Relaxed structures from a DFT study of atomic Cl adsorbed on Ni-terminated δ-Ni2Si(100) (axes b < a < c) precovered with 5.7 SiCl per nm²

They can include metastable forms and reference structures, such as a clean host or a free molecule. Learned potentials proposed many of the starting structures, and made any amorphous part.

A slab (Cl7Ni48Si30), relaxed in rev-vdW-DF2 with the first 32 atoms held:
85
Lattice="10.2355 0 0 -0.551 10.2207 0 0 0 22.5" pbc="T T F"
Ni 0.311 1.679 6
Ni 7.85 4.234 6
Ni 5.154 6.789 6
Ni 2.457 9.344 6
Ni 4.737 0.949 6.646
Ni 2.041 3.504 6.646
Ni 9.58 6.059 6.646
Ni 6.883 8.614 6.646
Si 9.008 0.055 6.872
Si 6.311 2.61 6.872
Si 3.615 5.165 6.872
Si 0.918 7.72 6.872
Si 2.542 1.332 7.232
Si -0.155 3.887 7.232
Si 7.384 6.443 7.232
Si 4.687 8.998 7.232
Ni 8.507 2.226 7.459
Ni 5.81 4.782 7.459
Ni 3.114 7.337 7.459
Ni 0.417 9.892 7.459
Ni 6.777 0.401 8.104
Ni 4.081 2.956 8.104
Ni 1.384 5.511 8.104
Ni 8.923 8.067 8.104
Ni 0.762 2.154 8.508
Ni 8.3 4.709 8.508
Ni 5.604 7.264 8.508
Ni 2.907 9.819 8.508
Ni 9.268 0.329 9.154
Ni 6.571 2.884 9.154
Ni 3.874 5.439 9.154
Ni 1.178 7.994 9.154
Si 4.991 1.221 9.328
Si 2.298 3.773 9.3
Si 9.839 6.322 9.331
Si 7.129 8.888 9.27
Si 8.775 2.481 9.733
Si 3.372 7.615 9.692
Si 0.674 10.163 9.699
Si 6.042 5.049 9.789
Ni 0.093 4.159 9.934
Ni 7.638 6.711 9.914
Ni 4.937 9.259 9.948
Ni 2.775 1.588 9.95
Ni 4.48 3.409 10.522
Ni 7.23 0.902 10.605
Ni 1.925 5.953 10.622
Ni 9.346 8.571 10.585
Ni 0.318 1.597 11.119
Ni 7.87 4.161 11.06
Ni 5.025 6.833 11.138
Ni 2.431 9.326 11.051
Ni 1.984 3.486 11.548
Ni 6.859 8.596 11.53
Ni 4.725 0.923 11.572
Ni 9.528 6.009 11.633
Si 0.89 7.685 11.677
Si 9.015 0.048 11.936
Si 6.255 2.557 12.027
Si 3.599 5.148 12.125
Si 2.516 1.31 12.241
Si 10.011 3.773 12.203
Si 7.29 6.356 12.155
Si 4.644 8.983 12.24
Ni 5.775 4.724 12.257
Ni 8.469 2.17 12.578
Ni 0.442 9.816 12.645
Ni 3.011 7.383 12.677
Ni 4.036 2.922 12.911
Ni 8.775 8.034 13.038
Ni 6.772 0.298 13.061
Ni 1.338 5.368 13.053
Si 2.289 9.203 13.792
Si 6.852 8.606 13.929
Si 2.286 3.598 14.022
Si 9.717 6.221 14.011
Si 1.831 6.899 14.619
Si 0.015 8.632 14.608
Cl 7.744 1.587 14.663
Cl 3.25 10.204 15.339
Cl 6.006 7.645 15.539
Cl 1.241 2.678 15.559
Cl 8.778 5.251 15.568
Cl 2.508 6.494 16.522
Cl -0.439 9.278 16.508

A slab (Cl7Ni48Si30), relaxed in rev-vdW-DF2 with the first 32 atoms held:
85
Lattice="10.2355 0 0 -0.551 10.2207 0 0 0 22.5" pbc="T T F"
Ni 0.311 1.679 6
Ni 7.85 4.234 6
Ni 5.154 6.789 6
Ni 2.457 9.344 6
Ni 4.737 0.949 6.646
Ni 2.041 3.504 6.646
Ni 9.58 6.059 6.646
Ni 6.883 8.614 6.646
Si 9.008 0.055 6.872
Si 6.311 2.61 6.872
Si 3.615 5.165 6.872
Si 0.918 7.72 6.872
Si 2.542 1.332 7.232
Si -0.155 3.887 7.232
Si 7.384 6.443 7.232
Si 4.687 8.998 7.232
Ni 8.507 2.226 7.459
Ni 5.81 4.782 7.459
Ni 3.114 7.337 7.459
Ni 0.417 9.892 7.459
Ni 6.777 0.401 8.104
Ni 4.081 2.956 8.104
Ni 1.384 5.511 8.104
Ni 8.923 8.067 8.104
Ni 0.762 2.154 8.508
Ni 8.3 4.709 8.508
Ni 5.604 7.264 8.508
Ni 2.907 9.819 8.508
Ni 9.268 0.329 9.154
Ni 6.571 2.884 9.154
Ni 3.874 5.439 9.154
Ni 1.178 7.994 9.154
Si 4.992 1.202 9.346
Si 2.286 3.769 9.313
Si 9.832 6.331 9.311
Si 7.134 8.882 9.323
Si 8.771 2.504 9.723
Si 6.081 5.059 9.703
Si 3.374 7.612 9.752
Si 0.66 10.167 9.755
Ni 2.788 1.59 9.945
Ni 7.64 6.711 9.944
Ni 0.093 4.146 9.96
Ni 4.928 9.261 9.988
Ni 7.274 0.862 10.529
Ni 1.807 6.008 10.528
Ni 4.542 3.425 10.554
Ni 9.385 8.574 10.584
Ni 7.832 4.244 11.047
Ni 5.205 6.753 11.05
Ni 0.227 1.645 11.117
Ni 2.402 9.31 11.085
Ni 4.653 0.892 11.644
Ni 2.002 3.47 11.584
Ni 9.555 6.064 11.555
Ni 6.877 8.601 11.568
Si 3.638 5.161 11.748
Si 6.276 2.556 11.766
Si 0.863 7.683 12.048
Si 8.947 0.029 12.107
Si 2.443 1.28 12.224
Si -0.209 3.895 12.265
Si 7.369 6.477 12.268
Si 4.681 8.903 12.316
Ni 3.094 7.279 12.423
Ni 8.44 2.28 12.579
Ni 5.889 4.736 12.647
Ni 0.379 9.873 12.571
Ni 6.75 0.357 12.913
Ni 1.339 5.508 12.94
Ni 4.012 2.923 13.019
Ni 8.908 8.063 13.01
Si 2.185 3.77 14.03
Si 7.518 3.946 13.969
Si 5.004 1.239 14.097
Si 2.935 6.253 14.441
Si 4.628 4.576 14.535
Si 7.322 1.718 14.62
Cl -0.21 9.136 14.638
Cl 8.593 5.128 15.302
Cl 4.026 0.178 15.576
Cl 1.302 2.745 15.584
Cl 2.381 7 16.284
Cl 8.21 1.112 16.37
Cl 5.132 4.153 16.509

A slab (Cl7Ni48Si30), relaxed in rev-vdW-DF2 with the first 32 atoms held:
85
Lattice="10.2355 0 0 -0.551 10.2207 0 0 0 22.5" pbc="T T F"
Ni 0.311 1.679 6
Ni 7.85 4.234 6
Ni 5.154 6.789 6
Ni 2.457 9.344 6
Ni 4.737 0.949 6.646
Ni 2.041 3.504 6.646
Ni 9.58 6.059 6.646
Ni 6.883 8.614 6.646
Si 9.008 0.055 6.872
Si 6.311 2.61 6.872
Si 3.615 5.165 6.872
Si 0.918 7.72 6.872
Si 2.542 1.332 7.232
Si -0.155 3.887 7.232
Si 7.384 6.443 7.232
Si 4.687 8.998 7.232
Ni 8.507 2.226 7.459
Ni 5.81 4.782 7.459
Ni 3.114 7.337 7.459
Ni 0.417 9.892 7.459
Ni 6.777 0.401 8.104
Ni 4.081 2.956 8.104
Ni 1.384 5.511 8.104
Ni 8.923 8.067 8.104
Ni 0.762 2.154 8.508
Ni 8.3 4.709 8.508
Ni 5.604 7.264 8.508
Ni 2.907 9.819 8.508
Ni 9.268 0.329 9.154
Ni 6.571 2.884 9.154
Ni 3.874 5.439 9.154
Ni 1.178 7.994 9.154
Si 4.987 1.206 9.319
Si 2.284 3.767 9.35
Si 9.827 6.319 9.337
Si 7.131 8.871 9.32
Si 8.759 2.507 9.742
Si 6.073 5.046 9.734
Si 3.367 7.612 9.747
Si 0.673 10.151 9.752
Ni 2.787 1.586 9.95
Ni 0.099 4.141 9.988
Ni 7.638 6.701 9.964
Ni 4.926 9.261 9.967
Ni 7.198 0.881 10.541
Ni 1.769 6.045 10.534
Ni 4.541 3.375 10.551
Ni 9.416 8.503 10.57
Ni 0.333 1.698 11.03
Ni 5.202 6.828 11.022
Ni 7.87 4.276 11.078
Ni 2.441 9.317 11.075
Ni 4.721 0.904 11.606
Ni 2.039 3.452 11.65
Ni 9.556 6.089 11.602
Ni 6.882 8.579 11.571
Si 3.594 5.189 11.662
Si 8.996 0.028 11.798
Si 6.334 2.605 11.925
Si 0.878 7.691 12.18
Si 2.514 1.264 12.258
Si -0.209 3.923 12.324
Ni 5.74 4.757 12.337
Si 4.718 8.936 12.312
Ni 8.522 2.213 12.377
Si 7.345 6.397 12.355
Ni 3.121 7.309 12.418
Ni 0.393 9.895 12.43
Ni 6.828 0.405 12.988
Ni 1.393 5.506 12.954
Ni 8.932 8.182 13.022
Ni 4.105 2.859 13.061
Si 5.053 1.111 14.046
Si 2.304 3.791 14.054
Si 8.374 1.217 14.414
Si 4.783 4.633 14.379
Si 3.035 6.25 14.409
Si 9.618 9.901 14.415
Cl 7.83 6.914 14.545
Cl 4.168 0.229 15.683
Cl 1.419 2.844 15.666
Cl 8.085 2.097 16.263
Cl 5.595 4.399 16.263
Cl 2.623 6.935 16.312
Cl 0.086 9.407 16.29

A slab (Cl7Ni48Si30), relaxed in rev-vdW-DF2 with the first 32 atoms held:
85
Lattice="10.2355 0 0 -0.551 10.2207 0 0 0 22.5" pbc="T T F"
Ni 0.311 1.679 6
Ni 7.85 4.234 6
Ni 5.154 6.789 6
Ni 2.457 9.344 6
Ni 4.737 0.949 6.646
Ni 2.041 3.504 6.646
Ni 9.58 6.059 6.646
Ni 6.883 8.614 6.646
Si 9.008 0.055 6.872
Si 6.311 2.61 6.872
Si 3.615 5.165 6.872
Si 0.918 7.72 6.872
Si 2.542 1.332 7.232
Si -0.155 3.887 7.232
Si 7.384 6.443 7.232
Si 4.687 8.998 7.232
Ni 8.507 2.226 7.459
Ni 5.81 4.782 7.459
Ni 3.114 7.337 7.459
Ni 0.417 9.892 7.459
Ni 6.777 0.401 8.104
Ni 4.081 2.956 8.104
Ni 1.384 5.511 8.104
Ni 8.923 8.067 8.104
Ni 0.762 2.154 8.508
Ni 8.3 4.709 8.508
Ni 5.604 7.264 8.508
Ni 2.907 9.819 8.508
Ni 9.268 0.329 9.154
Ni 6.571 2.884 9.154
Ni 3.874 5.439 9.154
Ni 1.178 7.994 9.154
Si 4.991 1.216 9.338
Si 2.293 3.781 9.319
Si 9.828 6.321 9.277
Si 7.146 8.882 9.319
Si 8.758 2.492 9.693
Si 6.062 5.046 9.693
Si 3.383 7.576 9.774
Si 0.641 10.174 9.774
Ni 2.796 1.613 9.927
Ni 0.083 4.13 9.945
Ni 7.614 6.693 9.945
Ni 4.954 9.267 9.927
Ni 7.325 0.826 10.637
Ni 4.475 3.526 10.637
Ni 1.824 5.925 10.562
Ni 9.312 8.528 10.562
Ni 7.82 4.202 11.037
Ni 2.494 9.384 11.008
Ni 0.175 1.734 11.143
Ni 5.217 6.656 11.143
Ni 9.548 6.026 11.496
Ni 4.708 0.917 11.631
Ni 1.983 3.521 11.601
Ni 6.903 8.557 11.601
Si 6.281 2.578 11.666
Si 0.901 7.702 11.812
Si 9.013 0.038 12.13
Si 3.597 5.17 12.13
Si 2.445 1.298 12.178
Ni 3.076 7.324 12.243
Si 4.659 8.899 12.178
Ni 0.407 9.853 12.244
Si 10.01 3.874 12.254
Si 7.375 6.371 12.254
Ni 8.389 2.263 12.69
Ni 5.853 4.666 12.69
Ni 1.269 5.556 13.028
Ni 8.974 7.954 13.028
Ni 6.743 0.229 13.066
Ni 3.91 2.913 13.066
Si 7.667 4.041 13.868
Si 4.852 1.069 14.002
Si 2.068 3.747 13.994
Si 7.124 8.654 13.994
Cl 0.337 7.107 14.498
Si 7.211 1.735 14.64
Si 5.39 3.46 14.639
Cl 3.897 0.061 15.53
Cl 8.501 4.921 15.537
Cl 1.243 2.733 15.599
Cl 6.156 7.775 15.598
Cl 7.901 1.308 16.532
Cl 4.927 4.125 16.533

A slab (Cl6Ni48Si30), relaxed in rev-vdW-DF2 with the first 32 atoms held:
84
Lattice="10.2355 0 0 -0.551 10.2207 0 0 0 22.5" pbc="T T F"
Ni 0.311 1.679 6
Ni 7.85 4.234 6
Ni 5.154 6.789 6
Ni 2.457 9.344 6
Ni 4.737 0.949 6.646
Ni 2.041 3.504 6.646
Ni 9.58 6.059 6.646
Ni 6.883 8.614 6.646
Si 9.008 0.055 6.872
Si 6.311 2.61 6.872
Si 3.615 5.165 6.872
Si 0.918 7.72 6.872
Si 2.542 1.332 7.232
Si -0.155 3.887 7.232
Si 7.384 6.443 7.232
Si 4.687 8.998 7.232
Ni 8.507 2.226 7.459
Ni 5.81 4.782 7.459
Ni 3.114 7.337 7.459
Ni 0.417 9.892 7.459
Ni 6.777 0.401 8.104
Ni 4.081 2.956 8.104
Ni 1.384 5.511 8.104
Ni 8.923 8.067 8.104
Ni 0.762 2.154 8.508
Ni 8.3 4.709 8.508
Ni 5.604 7.264 8.508
Ni 2.907 9.819 8.508
Ni 9.268 0.329 9.154
Ni 6.571 2.884 9.154
Ni 3.874 5.439 9.154
Ni 1.178 7.994 9.154
Si 4.988 1.21 9.324
Si 7.134 8.87 9.336
Si 2.284 3.769 9.356
Si 9.825 6.321 9.36
Si 8.765 2.501 9.736
Si 6.074 5.046 9.739
Si 3.36 7.616 9.742
Si 0.679 10.158 9.747
Ni 2.79 1.592 9.959
Ni 0.098 4.145 9.997
Ni 7.633 6.699 9.983
Ni 4.926 9.264 9.972
Ni 1.776 6.043 10.547
Ni 9.423 8.514 10.516
Ni 7.197 0.889 10.554
Ni 4.551 3.382 10.565
Ni 0.338 1.697 11.039
Ni 5.183 6.827 11
Ni 7.869 4.251 11.055
Ni 2.434 9.315 11.086
Ni 4.718 0.912 11.613
Ni 9.562 6.075 11.63
Ni 6.851 8.594 11.59
Ni 2.039 3.466 11.661
Si 3.61 5.19 11.678
Si 8.992 0.014 11.794
Si 6.334 2.617 11.944
Si 0.864 7.689 12.191
Si 2.51 1.27 12.265
Si 10.022 3.909 12.328
Si 7.372 6.438 12.342
Si 4.683 8.936 12.306
Ni 8.52 2.196 12.385
Ni 5.772 4.784 12.378
Ni 3.11 7.298 12.432
Ni 0.382 9.892 12.437
Ni 8.893 8.154 12.936
Ni 6.81 0.396 13.004
Ni 1.374 5.505 12.988
Ni 4.114 2.876 13.067
Si 5.036 1.117 14.053
Si 2.309 3.789 14.068
Si 8.361 1.203 14.424
Si 4.794 4.641 14.401
Si 3.031 6.241 14.425
Si 9.528 9.808 14.4
Cl 4.121 0.222 15.669
Cl 1.43 2.823 15.673
Cl 8.096 2.096 16.269
Cl 5.594 4.403 16.291
Cl 2.654 6.948 16.327
Cl 0.01 9.28 16.263
